Relaxed structures from a DFT study of a Si vacancy near the interface of SiO2 on 4H-SiC(1-100)

They can include metastable forms and reference structures, such as a clean host or a free molecule. Learned potentials proposed many of the starting structures, and made any amorphous part.

A periodic cell (C160H8O138Si223, charge -1, net moment 1 μB), relaxed in HSE06:
529
Lattice="12.3112 10.0772 0 -12.3112 10.0772 0 -0.1149 0.7693 25.09" pbc="T T T"
Si 4.5 5.565 0.096
Si -4.681 5.163 0.201
C -4.542 7.06 0.211
C 7.744 7.059 0.199
C -7.701 7.176 0.171
C 1.484 7.215 0.215
C 4.612 7.403 0.152
H -9.272 10.048 0.208
H 3.018 10.069 0.199
Si -4.767 15.202 0.162
Si 4.525 15.35 0.193
Si 1.472 5.297 0.296
Si 1.469 15.365 0.33
C 1.49 17.248 0.256
Si -1.554 5.138 0.368
C -1.563 7.029 0.376
Si -1.598 15.212 0.362
C -1.579 17.102 0.375
Si -7.232 12.934 0.514
C -6.407 14.682 0.911
C -3.152 4.54 1.144
Si -9.251 7.758 1.144
Si -6.141 7.76 1.068
Si 3.041 7.81 1.141
Si 6.179 7.83 1.055
Si 3.024 12.863 1.137
C -3.212 14.608 1.122
C 6.079 14.66 1.071
Si 0.036 2.646 1.164
Si -3.109 2.698 1.246
C 0.003 4.535 1.177
C 3.058 5.033 1.154
Si -3.091 7.744 1.21
Si 9.203 7.746 1.201
Si -0.029 7.767 1.183
C -9.258 9.619 1.218
C -6.138 9.63 1.176
C -3.116 9.627 1.196
C -0.08 9.647 1.208
C 9.198 9.649 1.195
C 3.026 9.673 1.223
C 6.184 9.703 1.168
Si -0.026 12.732 1.175
Si -3.149 12.764 1.23
Si 6.11 12.785 1.167
C -0.032 14.614 1.183
C 3.028 14.75 1.198
Si -0.036 17.824 1.194
C -0.069 19.693 1.21
Si -7.707 10.292 2.043
Si 4.595 10.297 2.031
C 1.522 12.178 2.045
C 4.556 12.191 2.014
C -1.553 2.079 2.075
Si -4.649 10.231 2.115
Si -10.798 10.253 2.073
Si -1.598 10.263 2.107
Si 1.486 10.291 2.061
Si 7.678 10.284 2.103
Si 10.739 10.26 2.104
C -7.678 12.121 2.063
C -1.57 12.158 2.079
C 7.648 12.175 2.087
C 1.408 2.004 2.167
C -4.525 12.059 2.197
Si 6.056 5.177 2.794
C 6.143 7.107 2.828
Si -6.199 5.218 2.889
Si -3.124 5.207 2.928
Si -0.016 5.197 2.948
C -6.161 7.109 2.869
C -0.021 7.103 2.944
C 3.049 7.17 2.934
Si -3.16 15.276 2.906
C 3.055 17.207 2.932
Si 3.048 5.26 2.953
C -3.101 7.1 2.962
Si -0.042 15.274 2.955
Si 3.042 15.326 2.96
C -3.108 17.176 2.951
C -0.027 17.17 2.954
Si -1.55 2.696 3.838
Si 1.536 2.701 3.84
C -4.663 4.593 3.814
C -1.574 4.586 3.82
C 1.519 4.596 3.841
C 4.576 4.595 3.793
Si -4.648 7.723 3.828
Si -1.562 7.73 3.839
Si 7.655 7.724 3.8
Si -7.707 7.751 3.793
Si 1.509 7.756 3.831
Si 4.608 7.754 3.776
C -10.805 9.609 3.849
C -7.714 9.628 3.823
C 1.492 9.644 3.834
C 4.601 9.646 3.807
C 7.67 9.619 3.849
Si -7.729 12.775 3.756
Si -1.585 12.776 3.84
Si 1.506 12.787 3.825
Si 4.572 12.789 3.805
Si 7.662 12.785 3.842
C -4.706 14.662 3.769
C -1.603 14.664 3.813
C 1.503 14.673 3.849
C 4.585 14.676 3.815
Si -1.567 17.804 3.837
Si 1.514 17.813 3.837
C -4.647 9.597 3.873
C -1.579 9.62 3.864
C 10.741 9.617 3.861
Si -4.682 12.773 3.854
Si -0.022 0.182 4.728
C -0.027 2.08 4.74
Si -9.258 10.259 4.704
Si -6.191 10.262 4.716
Si -3.117 10.256 4.74
Si -0.039 10.265 4.728
Si 3.048 10.262 4.698
Si 6.128 10.264 4.708
Si 9.208 10.254 4.734
C -9.249 12.152 4.716
C -6.206 12.152 4.723
C -3.112 12.154 4.744
C -0.038 12.161 4.715
C 3.042 12.158 4.702
C 6.116 12.157 4.694
C 9.209 12.153 4.721
Si -4.651 5.221 5.594
Si -1.57 5.221 5.596
Si 1.508 5.224 5.612
Si 4.588 5.219 5.567
C -7.714 7.118 5.582
C -4.644 7.107 5.604
C -1.565 7.112 5.613
C 1.509 7.121 5.612
C 4.598 7.12 5.566
C 7.662 7.113 5.581
Si -4.673 15.296 5.561
Si -1.587 15.298 5.59
Si 1.499 15.3 5.621
Si 4.586 15.302 5.588
C -1.569 17.188 5.611
C 1.509 17.188 5.62
Si -0.036 2.703 6.495
C -3.104 4.59 6.484
C -0.041 4.595 6.5
C 3.054 4.594 6.493
Si -6.179 7.743 6.478
Si -3.104 7.74 6.493
Si -0.033 7.74 6.503
Si 3.059 7.738 6.476
Si 6.131 7.74 6.465
C -9.265 9.626 6.489
C -6.181 9.627 6.491
C -3.1 9.627 6.512
C -0.035 9.629 6.502
C 3.046 9.629 6.478
C 6.131 9.629 6.479
C 9.212 9.627 6.504
Si -9.263 12.777 6.472
Si -6.192 12.775 6.468
Si -3.107 12.78 6.501
Si -0.043 12.782 6.484
Si 3.039 12.78 6.47
Si 6.124 12.778 6.459
Si 9.213 12.778 6.492
C -6.198 14.665 6.462
C -3.122 14.671 6.471
C -0.053 14.67 6.496
C 3.049 14.669 6.497
C 6.119 14.664 6.469
Si -3.11 17.815 6.483
Si -0.034 17.816 6.503
Si 3.057 17.817 6.486
C -0.032 19.702 6.504
Si 4.588 10.257 7.348
C -7.724 12.151 7.34
C 4.586 12.152 7.324
C -1.564 2.084 7.406
C 1.498 2.077 7.364
Si -10.805 10.26 7.375
Si -7.724 10.257 7.357
Si -4.643 10.261 7.373
Si -1.564 10.265 7.397
Si 1.504 10.26 7.37
Si 7.671 10.261 7.367
Si 10.75 10.263 7.395
C -4.649 12.154 7.364
C -1.563 12.164 7.404
C 1.492 12.154 7.355
C 7.664 12.154 7.351
C -6.169 7.113 8.248
C 6.142 7.115 8.239
Si -6.193 15.3 8.224
Si 6.121 15.3 8.232
Si -3.102 5.225 8.26
Si -0.05 5.224 8.279
Si 3.053 5.22 8.274
C -3.101 7.118 8.27
C -0.04 7.117 8.29
C 3.061 7.116 8.267
Si -3.112 15.304 8.25
Si -0.057 15.301 8.276
Si 3.05 15.298 8.279
C -3.105 17.197 8.263
C -0.042 17.193 8.289
C 3.059 17.191 8.274
Si 1.486 2.695 9.125
C -4.656 4.593 9.093
C 1.488 4.587 9.147
Si -7.691 7.73 9.142
Si -4.637 7.747 9.149
Si 1.512 7.741 9.148
Si 4.621 7.73 9.135
Si 7.672 7.747 9.144
C -7.717 9.613 9.125
C -4.631 9.631 9.147
C 4.595 9.614 9.116
C 7.68 9.632 9.14
Si -7.72 12.78 9.081
Si -4.65 12.783 9.121
Si 1.483 12.772 9.12
Si 4.591 12.78 9.072
Si 7.663 12.783 9.115
C -4.66 14.671 9.091
C 1.483 14.663 9.144
Si -1.561 2.711 9.186
C -1.584 4.603 9.211
C 4.607 4.593 9.164
Si -1.582 7.747 9.182
C -10.812 9.627 9.157
C -1.556 9.636 9.177
C 1.5 9.628 9.152
C 10.755 9.635 9.176
Si -1.562 12.789 9.184
C -1.591 14.681 9.204
C 4.605 14.669 9.164
Si -1.585 17.823 9.179
Si 1.51 17.818 9.15
C -9.261 12.122 9.912
C 3.05 12.122 9.903
C 6.108 12.146 9.949
Si -9.253 10.225 10.005
Si 3.059 10.225 9.999
Si -6.184 10.263 9.989
Si -3.096 10.274 10.043
Si 6.128 10.263 9.983
Si 9.216 10.273 10.041
C -6.204 12.146 9.959
C -3.117 12.156 10.02
C 9.192 12.156 10.018
C -0.016 2.096 10.107
Si -0.024 10.268 10.08
C -0.016 12.173 10.105
Si -0.024 20.346 10.083
Si -4.664 5.234 10.836
Si -4.665 15.311 10.833
Si 1.481 5.234 10.91
C -7.647 7.112 10.928
C -4.632 7.133 10.934
C 1.517 7.125 10.928
C 4.666 7.114 10.923
C 7.679 7.134 10.93
Si 1.477 15.311 10.908
C 1.514 17.201 10.929
Si 4.648 5.22 10.97
Si -1.596 5.256 11.014
C -1.602 7.15 10.991
Si -1.6 15.333 11.008
Si 4.646 15.296 10.971
C -1.605 17.227 10.988
Si -9.277 12.776 11.604
Si 3.033 12.775 11.597
C 3.033 4.587 11.734
Si -6.245 12.753 11.705
Si 6.067 12.753 11.697
C 3.03 14.663 11.73
C -3.194 4.565 11.777
Si 3.111 7.695 11.763
Si -6.137 7.805 11.826
Si -0.032 7.759 11.804
Si 6.176 7.807 11.823
C -9.237 9.567 11.789
C 3.075 9.568 11.782
C -6.174 9.679 11.757
C -3.09 9.697 11.833
C 6.138 9.68 11.75
C 9.222 9.697 11.833
Si -3.103 12.763 11.786
Si 9.207 12.763 11.784
C -6.105 14.627 11.845
C -3.194 14.642 11.774
C 6.205 14.625 11.844
Si -0.034 17.837 11.803
Si 3.108 17.772 11.766
Si -0.014 2.751 11.918
C -0.047 4.647 11.923
Si -3.139 7.82 11.867
C -0.019 9.624 11.879
Si -0.014 12.827 11.916
C -0.05 14.724 11.917
Si -3.14 17.898 11.866
C -0.02 19.702 11.883
C 1.613 2.053 12.648
Si -7.721 10.28 12.642
Si 4.591 10.281 12.635
C 1.615 12.127 12.644
C -7.798 12.17 12.584
C -4.709 12.202 12.629
C 4.514 12.171 12.575
C 7.601 12.201 12.624
C -1.578 2.089 12.707
Si -10.74 10.223 12.683
Si 1.571 10.221 12.677
Si -4.663 10.335 12.662
Si 7.647 10.336 12.657
C -1.576 12.165 12.707
Si -1.549 10.293 12.784
Si 10.763 10.295 12.788
O -3.619 4.942 13.131
O -3.617 15.024 13.126
O 3.283 6.926 13.218
O 3.275 17 13.219
O -0.079 7.098 13.305
O -0.082 17.175 13.303
Si 2.988 5.337 13.433
Si 2.982 15.411 13.431
O -5.925 7.509 13.455
O 6.387 7.514 13.454
O -3.341 7.569 13.499
Si -5.157 14.526 13.502
Si 7.151 14.523 13.504
O -3.341 17.65 13.498
Si 0.082 5.504 13.609
Si 0.077 15.58 13.602
H -1.646 2.48 13.73
H -1.642 12.554 13.731
O 2.119 2.529 13.929
O 2.124 12.599 13.925
O -4.995 12.917 13.867
O 7.31 12.912 13.863
H -7.681 9.831 14.048
H 4.63 9.834 14.042
Si -8.553 12.86 14.114
Si 3.762 12.859 14.106
O 1.566 5.252 14.179
O -10.571 9.725 14.216
O -4.701 9.732 14.177
O 1.734 9.712 14.207
O 7.609 9.736 14.174
O 1.559 15.323 14.175
O 3.999 4.406 14.31
Si -4.653 8.106 14.324
Si 7.659 8.111 14.325
O 3.995 14.483 14.306
O -1.487 9.836 14.36
O 10.834 9.85 14.368
O -5.684 5.12 14.84
O -0.906 5.085 14.815
O -5.673 15.206 14.838
O -0.917 15.16 14.801
O -8.123 12.174 15.485
O 4.204 12.176 15.475
O 2.796 7.747 15.749
Si 1.769 9.008 15.656
O 2.813 17.833 15.742
Si 1.782 19.092 15.661
O -4.651 7.837 15.919
O 7.668 7.848 15.921
Si -1.12 9.426 15.887
Si -1.107 19.513 15.895
O 0.243 8.541 15.958
O 0.255 18.627 15.962
Si -0.946 4.693 16.384
O 5.083 6.417 16.449
Si -0.963 14.766 16.367
Si -6.193 15.249 16.361
Si 6.124 15.247 16.369
O -1.269 3.111 16.488
O -7.213 6.423 16.465
O -1.288 13.184 16.464
O -2.35 8.693 16.604
O -2.334 18.768 16.602
O -10.001 10.108 16.745
O 2.3 10.112 16.728
Si -8.305 7.54 16.832
Si 3.998 7.536 16.829
O -0.793 10.71 16.789
O 11.527 10.714 16.812
Si -8.093 12.929 16.915
Si 4.209 12.929 16.907
O -6.797 13.866 16.939
O 5.494 13.879 16.955
O 2.994 3.884 17.122
O 0.481 4.941 17.148
O -2.151 5.472 17.104
O -7.664 9.036 17.088
O 4.636 9.035 17.076
O 2.962 13.936 17.101
O 0.462 15.008 17.137
O -2.168 15.546 17.085
O -4.851 5.26 17.222
Si -3.801 8.365 17.233
Si 8.526 8.371 17.233
O -4.872 15.367 17.23
Si -0.57 2.049 17.486
Si -0.61 12.12 17.473
O 0.985 2.436 17.685
Si -8.695 10.161 17.714
Si 3.605 10.162 17.698
O 0.939 12.507 17.714
Si 1.54 14.006 17.843
Si 1.564 3.94 17.851
O -8.103 11.657 17.922
O 4.2 11.655 17.911
Si -3.495 5.542 18.001
O -4.528 9.644 17.966
O 7.816 9.661 17.965
Si -3.503 15.623 17.993
O 3.283 7.121 18.224
O 3.268 17.202 18.216
O -3.638 7.148 18.324
O -3.626 17.23 18.325
O -1.27 12.219 18.933
O -1.182 2.17 18.966
O -3.414 4.385 19.148
O -3.425 14.443 19.117
O -9.096 9.612 19.185
O 3.196 9.621 19.168
O 1.826 4.333 19.39
O 1.814 14.407 19.379
Si -4.299 10.21 19.506
Si 8.048 10.229 19.503
Si -8.963 8.034 19.557
Si 3.346 8.049 19.554
O -2.73 9.796 19.642
O 9.616 9.817 19.644
O -4.429 11.873 19.773
O 7.933 11.889 19.788
O -7.487 7.779 20.147
O 4.817 7.824 20.162
Si -3.764 13.344 20.294
Si 8.595 13.353 20.322
O 2.083 7.655 20.447
O -0.614 8.182 20.374
O -0.597 18.278 20.37
O -5.305 9.322 20.473
O 7.026 9.353 20.458
Si -1.041 12.258 20.536
O 2.091 17.719 20.463
Si -0.968 2.204 20.572
Si -1.646 9.39 20.767
Si -1.621 19.487 20.777
Si 1.276 4.373 20.912
Si 1.207 14.43 20.878
O 0.184 13.186 21.014
O 0.408 15.838 21.044
O -2.354 2.852 21.092
O 0.272 3.108 21.081
O 0.435 5.762 21.071
Si 0.628 7.372 21.077
Si -6.202 8.071 21.078
Si 6.106 8.131 21.081
O -0.795 10.743 21.059
O 11.547 10.756 21.086
O -2.42 12.896 21.081
Si 0.626 17.446 21.077
O -5.373 6.682 21.249
O 6.911 6.731 21.259
O -4.547 14.299 21.383
O 7.804 14.271 21.437
O 2.555 4.258 21.939
O -2.636 8.98 21.964
O 9.69 8.992 21.966
O 2.427 14.23 21.957
Si -4.522 15.752 22.138
Si -4.506 5.656 22.175
O -3.08 16.522 22.325
O -3.07 6.434 22.358
O -6.83 8.333 22.533
O 5.494 8.481 22.523
O 0.662 7.912 22.583
O 0.638 17.969 22.589
Si -2.936 7.893 23.087
O -9.371 8.951 23.138
O 2.93 9.088 23.109
Si -2.939 17.971 23.076
Si 2.955 4.712 23.459
Si 2.735 14.584 23.51
O 4.016 5.961 23.6
Si 1.412 8.848 23.645
Si -7.834 8.914 23.637
Si 4.468 9.074 23.602
O -4.992 5.47 23.722
O -11.535 10.292 23.703
O 0.742 10.341 23.681
O 4.969 10.631 23.721
O -5.006 15.535 23.673
Si 1.414 18.86 23.67
O -7.337 10.466 23.764
O 4.085 15.491 23.773
O -4.309 8.227 23.927
O 7.999 8.224 23.917
O -1.829 10.947 23.916
O -4.664 10.953 23.882
O 7.664 10.995 23.878
O 10.512 10.957 23.923
O 1.449 15.491 23.923
O 1.507 5.263 23.973
H -1.626 5.493 24.046
H -1.648 15.568 24.041
O -1.661 8.11 24.062
O -1.667 18.181 24.06
O -8.642 13.747 24.491
Si -0.306 1.03 24.595
Si -0.345 11.129 24.585
Si -6.134 11.177 24.584
Si -3.253 11.272 24.631
Si 6.194 11.252 24.567
Si 9.087 11.29 24.627
O 2.852 13.338 24.582
O -6.34 12.773 24.701
O -0.032 2.64 24.78
O -0.106 12.744 24.785
O -3.243 12.892 24.825
O 5.999 12.857 24.766
O 9.093 12.909 24.835
